First-principles data

Calculations on orthorhombic CrMnNiO4 in Imma, #74 with r2SCAN+U yield a ΔH_f of -1.86 eV per atom.
With r2SCAN+rVV10, we obtain for orthorhombic CoLiCs2Cl6 in Pnnm, #58 a ΔH_f of -1.81 eV per atom.
Calculations on orthorhombic Bi2MnLi2 in Ibam, #72 with r2SCAN yield a ΔH_f of -0.21 eV per atom.
With r2SCAN+rVV10, we obtain for rhombohedral RuFeF6 in R-3, #148 a ΔH_f of -2.24 eV per atom.
Calculations on Mn2PCl in P-6m2 with r2SCAN+rVV10 yield a ΔH_f of -0.77 eV per atom.
With r2SCANh, we obtain for tetragonal MoBe2ZnN4 in I-4, #82 a ΔH_f of -0.68 eV per atom.
Calculations on CuP2 in P21/c with PBE yield a ΔH_f of -0.14 eV per atom. Experiment gives it a formation enthalpy of -0.418 eV/atom (298 K).
With r2SCAN, we obtain for GaV2N MAX phase (treated as non-magnetic) a ΔH_f of -0.86 eV per atom.
With r2SCAN, we obtain for RbAuTeO6 in Imma a ΔH_f of -0.80 eV per atom.
Calculations on La2IrAuBi2 in P-4m2 with r2SCAN yield a ΔH_f of -0.88 eV per atom.
Calculations on tetragonal potassium tetraperoxoniobate in I-42m, #121 with r2SCAN+rVV10 yield a ΔH_f of -1.58 eV per atom.
Calculations on SbOCl5 in R3 with r2SCAN+D3 yield a ΔH_f of -0.72 eV per atom.
With r2SCAN, we obtain for tetragonal Nb2CuLaO7 in P4/mmm, #123 a ΔH_f of -2.81 eV per atom.
Calculations on B2 strontium sulfide with r2SCAN+rVV10 yield a ΔH_f of -2.21 eV per atom. When SrS (Fm-3m) is measured, the formation enthalpy is -108.3 kcal/mol (298 K).
Calculations on tetragonal SnNi2TiSc in P4/mbm, #127 with r2SCAN yield a ΔH_f of -0.56 eV per atom.
Calculations on cubic UTlO3 in Pm-3m, #221 with r2SCAN yield a ΔH_f of -2.77 eV per atom.